## Al3InP2Sb2 (Cm), [010], [001] shear strain component = +1.5%
r²SCAN results
remark: without LO-TO splitting
maximum zone-center phonon frequency (no LO-TO splitting): 390 cm-1

## Br2CsI4In2Y (P1), -1% strain applied along the [001] axis
HSE06 results
theoretical minimum direct band gap: 3.133 eV